[Boltzmann equation in r2SCAN+rVV10] orthorhombic silicon(IV) selenide, temperature: 300, grain: 1: average κL at 300 K (BTE, r2SCAN) = 5.53 W m-1 K-1, worst-direction phonon thermal conductivity kph at 300 K (Boltzmann transport, r2SCAN) = 0.71 W m-1 K-1, κL anisotropy (max/min) at 300 K from the r²SCAN phonon BTE = 21.36, mean relative phonon linewidth at 300 K (BTE, r2SCAN) = 1.75 %, coherence fraction κC/(κP + κC) at 300 K from r2SCAN BTE calculations = 2.45 %, r2SCAN-BTE mean phonon thermal conductivity κph at 300 K with 1 nm grains = 0.514 W m-1 K-1
[Boltzmann equation in r2SCAN+rVV10] Ga4SnSb2Te [I-4], temperature: 300: average κL at 300 K (BTE, r2SCAN) = 13.03 W m-1 K-1, worst-direction phonon thermal conductivity kph at 300 K (Boltzmann transport, r2SCAN) = 12.40 W m-1 K-1, κL anisotropy (max/min) at 300 K from the r²SCAN phonon BTE = 1.08, mean relative phonon linewidth at 300 K (BTE, r2SCAN) = 0.79 %, coherence fraction κC/(κP + κC) at 300 K from r2SCAN BTE calculations = 1.16 %
[Boltzmann equation in r2SCAN] LiNbO3-type magnesium metastannate, temperature: 300, grain: 20: average κL at 300 K (BTE, r2SCAN) = 17.89 W m-1 K-1, worst-direction phonon thermal conductivity kph at 300 K (Boltzmann transport, r2SCAN) = 16.57 W m-1 K-1, κL anisotropy (max/min) at 300 K from the r²SCAN phonon BTE = 1.24, mean relative phonon linewidth at 300 K (BTE, r2SCAN) = 1.02 %, coherence fraction κC/(κP + κC) at 300 K from r2SCAN BTE calculations = 1.47 %, average lattice thermal conductivity at 300 K for a grain size of 20 nm (r2SCAN) = 4.74 W m-1 K-1; vs measured: MgSnO3 (phase not stated): thermal conductivity = 0.0761 W/(cm K), or 7.61 W/(m K) (317.3 K, bulk density 5.18 g/cm3, water absorption 0.26%)
[Boltzmann equation in r2SCAN] Ti₃GeO₈ [P2/m], temperature: 300, grain: 20: average κL at 300 K (BTE, r2SCAN) = 5.89 W m-1 K-1, worst-direction phonon thermal conductivity kph at 300 K (Boltzmann transport, r2SCAN) = 3.99 W m-1 K-1, κL anisotropy (max/min) at 300 K from the r²SCAN phonon BTE = 2.20, mean relative phonon linewidth at 300 K (BTE, r2SCAN) = 5.60 %, coherence fraction κC/(κP + κC) at 300 K from r2SCAN BTE calculations = 17.39 %, average lattice thermal conductivity at 300 K for a grain size of 20 nm (r2SCAN) = 4.05 W m-1 K-1
[Boltzmann equation in r2SCAN] Ba₆Ga₂O₈(O₂) [I4/m], temperature: 300: average κL at 300 K (BTE, r2SCAN) = 1.62 W m-1 K-1, worst-direction phonon thermal conductivity kph at 300 K (Boltzmann transport, r2SCAN) = 1.56 W m-1 K-1, κL anisotropy (max/min) at 300 K from the r²SCAN phonon BTE = 1.11, average frequency-normalised phonon broadening at 300 K at the r2SCAN level = 4.0 %, wave-like tunneling fraction of the lattice thermal conductivity at 300 K calculated with r2SCAN = 19.24 %
[Boltzmann equation in r2SCAN+rVV10] CuTaS₃ [Pnma], temperature: 300, grain: 20: average κL at 300 K (BTE, r2SCAN) = 8.60 W m-1 K-1, worst-direction phonon thermal conductivity kph at 300 K (Boltzmann transport, r2SCAN) = 4.38 W m-1 K-1, κL anisotropy (max/min) at 300 K from the r²SCAN phonon BTE = 3.85, mean relative phonon linewidth at 300 K (BTE, r2SCAN) = 1.70 %, coherence fraction κC/(κP + κC) at 300 K from r2SCAN BTE calculations = 1.00 %, r2SCAN-BTE mean phonon thermal conductivity κph at 300 K with 20 nm grains = 2.09 W m-1 K-1
[Boltzmann equation in r2SCAN+rVV10] MgInAlS₄ [P3m1], temperature: 300: average κL at 300 K (BTE, r2SCAN) = 10.68 W m-1 K-1, worst-direction phonon thermal conductivity kph at 300 K (Boltzmann transport, r2SCAN) = 1.41 W m-1 K-1, κL anisotropy (max/min) at 300 K from the r²SCAN phonon BTE = 10.84, mean fractional phonon linewidth ⟨Γ/ω⟩ at T = 300 K from vdW-corrected r²SCAN = 1.2 %
[Boltzmann equation in r2SCAN] AlSiCN [Pmn2₁], temperature: 300: average κL at 300 K (BTE, r2SCAN) = 255.34 W m-1 K-1, worst-direction phonon thermal conductivity kph at 300 K (Boltzmann transport, r2SCAN) = 234.43 W m-1 K-1, κL anisotropy (max/min) at 300 K from the r²SCAN phonon BTE = 1.25, mean relative phonon linewidth at 300 K (BTE, r2SCAN) = 0.18 %, coherence fraction κC/(κP + κC) at 300 K from r2SCAN BTE calculations = 0.04 %
[Boltzmann equation in r2SCAN] Ag₂CdSiS₄ [Pc], temperature: 300, grain: 20: average κL at 300 K (BTE, r2SCAN) = 0.50 W m-1 K-1, worst-direction phonon thermal conductivity kph at 300 K (Boltzmann transport, r2SCAN) = 0.47 W m-1 K-1, κL anisotropy (max/min) at 300 K from the r²SCAN phonon BTE = 1.16, mean relative phonon linewidth at 300 K (BTE, r2SCAN) = 5.91 %, coherence fraction κC/(κP + κC) at 300 K from r2SCAN BTE calculations = 29.31 %, average lattice thermal conductivity at 300 K for a grain size of 20 nm (r2SCAN) = 0.327 W m-1 K-1
[Boltzmann equation in r2SCAN+rVV10] MgCdTe₂ [I4̄2d], temperature: 300: average κL at 300 K (BTE, r2SCAN) = 4.53 W m-1 K-1, worst-direction phonon thermal conductivity kph at 300 K (Boltzmann transport, r2SCAN) = 4.53 W m-1 K-1, κL anisotropy (max/min) at 300 K from the r²SCAN phonon BTE = 1.00, mean fractional phonon linewidth ⟨Γ/ω⟩ at T = 300 K from vdW-corrected r²SCAN = 1.4 %
[Boltzmann equation in r2SCAN] HgTeO₄ [C2/c], temperature: 300 (remark: relaxed again to a b axis 17% shorter than its try's): average κL at 300 K (BTE, r2SCAN) = 6.27 W m-1 K-1, r2SCAN phonon thermal conductivity κph in the direction of poorest heat conduction at 300 K = 1.08 W m-1 K-1, κL anisotropy (max/min) at 300 K from the r²SCAN phonon BTE = 13.13, mean relative phonon linewidth at 300 K (BTE, r2SCAN) = 1.40 %, coherence fraction κC/(κP + κC) at 300 K from r2SCAN BTE calculations = 2.77 %
[Boltzmann equation in r2SCAN] MgBe₂Se₃ [Cmc2₁], temperature: 300: average κL at 300 K (BTE, r2SCAN) = 19.82 W m-1 K-1, r2SCAN phonon thermal conductivity κph in the direction of poorest heat conduction at 300 K = 18.4 W m-1 K-1, κL anisotropy (max/min) at 300 K from the r²SCAN phonon BTE = 1.13, mean relative phonon linewidth at 300 K (BTE, r2SCAN) = 0.60 %, coherence fraction κC/(κP + κC) at 300 K from r2SCAN BTE calculations = 0.65 %
[Boltzmann equation in r2SCAN] BiMoO₄ [P2₁/c], temperature: 300 (remark: without scattering by spins): average κL at 300 K (BTE, r2SCAN) = 2.71 W m-1 K-1, r2SCAN phonon thermal conductivity κph in the direction of poorest heat conduction at 300 K = 2.05 W m-1 K-1, ratio of the largest to the smallest principal lattice thermal conductivity at 300 K calculated with r2SCAN = 1.57
[Boltzmann equation in r2SCAN] AgCuZnGeTe₄ [I4̄], temperature: 300, grain: 20: average κL at 300 K (BTE, r2SCAN) = 3.63 W m-1 K-1, worst-direction phonon thermal conductivity kph at 300 K (Boltzmann transport, r2SCAN) = 3.47 W m-1 K-1, κL anisotropy (max/min) at 300 K from the r²SCAN phonon BTE = 1.07, mean relative phonon linewidth at 300 K (BTE, r2SCAN) = 1.93 %, coherence fraction κC/(κP + κC) at 300 K from r2SCAN BTE calculations = 2.18 %, average lattice thermal conductivity at 300 K for a grain size of 20 nm (r2SCAN) = 1.06 W m-1 K-1
[Boltzmann equation in r2SCAN] La₂SnTe [I4₁/amd], temperature: 300 (remark: without scattering by electrons; metallic, and in good metals electrons carry most of the heat; the lattice part leaves out scattering by electrons, so may be too high): average κL at 300 K (BTE, r2SCAN) = 17.74 W m-1 K-1, worst-direction phonon thermal conductivity kph at 300 K (Boltzmann transport, r2SCAN) = 14.30 W m-1 K-1, κL anisotropy (max/min) at 300 K from the r²SCAN phonon BTE = 1.36
[Boltzmann equation in r2SCAN+rVV10] Ge₃Te₄ [R3̄m], temperature: 300 (remark: without scattering by electrons; metallic, and in good metals electrons carry most of the heat; the lattice part leaves out scattering by electrons, so may be too high): average κL at 300 K (BTE, r2SCAN) = 1.69 W m-1 K-1, κ_lat along the lowest-conductivity axis (T = 300 K, r2SCAN+rVV10) = 0.60 W m-1 K-1, maximum-to-minimum directional phonon thermal conductivity ratio at 300 K from vdW-corrected r²SCAN = 3.68
[Boltzmann equation in r2SCAN] Sc₃AsTe₃ [P2₁/m], temperature: 300 (remark: without scattering by electrons): average κL at 300 K (BTE, r2SCAN) = 3.41 W m-1 K-1, r2SCAN phonon thermal conductivity κph in the direction of poorest heat conduction at 300 K = 2.09 W m-1 K-1, ratio of the largest to the smallest principal lattice thermal conductivity at 300 K calculated with r2SCAN = 2.44
[Boltzmann equation in r2SCAN] MgZnPtO₄ [P4₁22], temperature: 300: average κL at 300 K (BTE, r2SCAN) = 30.19 W m-1 K-1, r2SCAN phonon thermal conductivity κph in the direction of poorest heat conduction at 300 K = 29.0 W m-1 K-1, ratio of the largest to the smallest principal lattice thermal conductivity at 300 K calculated with r2SCAN = 1.12, average frequency-normalised phonon broadening at 300 K at the r2SCAN level = 0.7 %, coherence fraction κC/(κP + κC) at 300 K from r2SCAN BTE calculations = 1.00 %
[Boltzmann equation in r2SCAN+rVV10] LiHgVO4 [Cmcm], temperature: 300: average κL at 300 K (BTE, r2SCAN) = 3.17 W m-1 K-1, worst-direction phonon thermal conductivity kph at 300 K (Boltzmann transport, r2SCAN) = 2.34 W m-1 K-1, maximum-to-minimum directional phonon thermal conductivity ratio at 300 K from vdW-corrected r²SCAN = 1.56, mean fractional phonon linewidth ⟨Γ/ω⟩ at T = 300 K from vdW-corrected r²SCAN = 3.6 %, coherence fraction κC/(κP + κC) at 300 K from r2SCAN BTE calculations = 9.68 %
[Boltzmann equation in r2SCAN] MgCdZn₂O₄ [Pc], temperature: 300: average κL at 300 K (BTE, r2SCAN) = 10.90 W m-1 K-1, worst-direction phonon thermal conductivity kph at 300 K (Boltzmann transport, r2SCAN) = 9.23 W m-1 K-1, κL anisotropy (max/min) at 300 K from the r²SCAN phonon BTE = 1.38, mean relative phonon linewidth at 300 K (BTE, r2SCAN) = 1.15 %, coherence fraction κC/(κP + κC) at 300 K from r2SCAN BTE calculations = 1.80 %
[Boltzmann equation in r2SCAN] Mg₆Al₇ [R3̄m], temperature: 300 (remark: without scattering by electrons; metallic, and in good metals electrons carry most of the heat; the lattice part leaves out scattering by electrons, so may be too high): average κL at 300 K (BTE, r2SCAN) = 2.66 W m-1 K-1, worst-direction phonon thermal conductivity kph at 300 K (Boltzmann transport, r2SCAN) = 2.44 W m-1 K-1, κL anisotropy (max/min) at 300 K from the r²SCAN phonon BTE = 1.13
[Boltzmann equation in r2SCAN+D4] rhombohedral Sb2Te3 [R-3m], temperature: 300: average κL at 300 K (BTE, r2SCAN) = 1.49 W m-1 K-1, κ_lat along the lowest-conductivity axis (T = 300 K, r2SCAN+rVV10) = 0.612 W m-1 K-1, κL anisotropy (max/min) at 300 K from the r²SCAN phonon BTE = 3.16, mean fractional phonon linewidth ⟨Γ/ω⟩ at T = 300 K from vdW-corrected r²SCAN = 3.6 %, coherence fraction κC/(κP + κC) at 300 K from r2SCAN BTE calculations = 10.82 %; vs measured: thermal conductivity = 0.04 W/(cm K), or 4 W/(m K) (300 K)
[Boltzmann equation in r2SCAN] Ca₄MnO₅ [R3̄m], temperature: 300, grain: 50 (remark: without scattering by spins): average κL at 300 K (BTE, r2SCAN) = 5.45 W m-1 K-1, worst-direction phonon thermal conductivity kph at 300 K (Boltzmann transport, r2SCAN) = 3.46 W m-1 K-1, κL anisotropy (max/min) at 300 K from the r²SCAN phonon BTE = 1.86, average lattice thermal conductivity at 300 K for a grain size of 50 nm (r2SCAN) = 4.4 W m-1 K-1
[Boltzmann equation in r2SCAN+rVV10] In4Se3S [Cm], temperature: 300: average κL at 300 K (BTE, r2SCAN) = 7.23 W m-1 K-1, worst-direction phonon thermal conductivity kph at 300 K (Boltzmann transport, r2SCAN) = 1.56 W m-1 K-1, κL anisotropy (max/min) at 300 K from the r²SCAN phonon BTE = 6.83, mean relative phonon linewidth at 300 K (BTE, r2SCAN) = 0.90 %, coherence fraction κC/(κP + κC) at 300 K from r2SCAN BTE calculations = 1.00 %
[Boltzmann equation in r2SCAN] Mg₂ZnTe₃ [Cmc2₁], temperature: 300: average κL at 300 K (BTE, r2SCAN) = 9.70 W m-1 K-1, r2SCAN phonon thermal conductivity κph in the direction of poorest heat conduction at 300 K = 8.72 W m-1 K-1, κL anisotropy (max/min) at 300 K from the r²SCAN phonon BTE = 1.24, mean relative phonon linewidth at 300 K (BTE, r2SCAN) = 1.02 %, coherence fraction κC/(κP + κC) at 300 K from r2SCAN BTE calculations = 0.83 %
[Boltzmann equation in r2SCAN] Mn₂TaSe₆ [C2/m], temperature: 300 (remark: without scattering by electrons or spins; metallic, and in good metals electrons carry most of the heat; the lattice part leaves out scattering by electrons, so may be too high): average κL at 300 K (BTE, r2SCAN) = 1.83 W m-1 K-1, worst-direction phonon thermal conductivity kph at 300 K (Boltzmann transport, r2SCAN) = 0.98 W m-1 K-1, κL anisotropy (max/min) at 300 K from the r²SCAN phonon BTE = 3.21
[Boltzmann equation in r2SCAN+rVV10] Ga5As3Te3 [Cm], temperature: 300: average κL at 300 K (BTE, r2SCAN) = 8.11 W m-1 K-1, κ_lat along the lowest-conductivity axis (T = 300 K, r2SCAN+rVV10) = 7.25 W m-1 K-1, maximum-to-minimum directional phonon thermal conductivity ratio at 300 K from vdW-corrected r²SCAN = 1.21, mean fractional phonon linewidth ⟨Γ/ω⟩ at T = 300 K from vdW-corrected r²SCAN = 0.7 %, coherence fraction κC/(κP + κC) at 300 K from r2SCAN BTE calculations = 0.83 %
[Boltzmann equation in r2SCAN] GaAlAsP [Cc], temperature: 300: average κL at 300 K (BTE, r2SCAN) = 33.06 W m-1 K-1, worst-direction phonon thermal conductivity kph at 300 K (Boltzmann transport, r2SCAN) = 31.40 W m-1 K-1, κL anisotropy (max/min) at 300 K from the r²SCAN phonon BTE = 1.10, average frequency-normalised phonon broadening at 300 K at the r2SCAN level = 0.5 %, coherence fraction κC/(κP + κC) at 300 K from r2SCAN BTE calculations = 0.22 %
[Boltzmann equation in r2SCAN] Ca₅CdO₆ [C2/m], temperature: 300, grain: 20: average κL at 300 K (BTE, r2SCAN) = 7.98 W m-1 K-1, worst-direction phonon thermal conductivity kph at 300 K (Boltzmann transport, r2SCAN) = 7.05 W m-1 K-1, κL anisotropy (max/min) at 300 K from the r²SCAN phonon BTE = 1.30, mean relative phonon linewidth at 300 K (BTE, r2SCAN) = 1.87 %, average lattice thermal conductivity at 300 K for a grain size of 20 nm (r2SCAN) = 3.61 W m-1 K-1